DFT results

DFT-PBEsol run on Ti₃Zn₃N (Fd3̄m), V_Ti⁰, 28-atom cell finished: largest shift of a host atom = 0.089 Å
DFT-PBE run on diamond cubic Si (Fd-3m), neutral H interstitial, 32-atom cell finished: largest shift of a host atom = 0.436 Å
DFT-PBEsol run on Nb₂CSn MAX phase, Cᵢ⁰, 32-atom cell finished: largest shift of a host atom = 0.210 Å
DFT-PBE run on Ga₂NP (R3m), Pᵢ⁰, 28-atom cell finished: largest shift of a host atom = 0.981 Å
DFT-PBEsol run on rock-salt VC, Hᵢ⁰, 32-atom cell finished: largest shift of a host atom = 0.148 Å
DFT-r2SCAN run on Ta₂TiC₃ (Immm), Hᵢ⁰, 30-atom cell finished: largest shift of a host atom = 0.147 Å
rev-vdW-DF2 run on 2H-NbS₂, Bᵢ⁰, 24-atom cell finished: largest shift of a host atom = 1.055 Å
rev-vdW-DF2 run on CrSiTe₃ (R3̄), Cᵢ⁰, 30-atom cell finished: largest shift of a host atom = 0.567 Å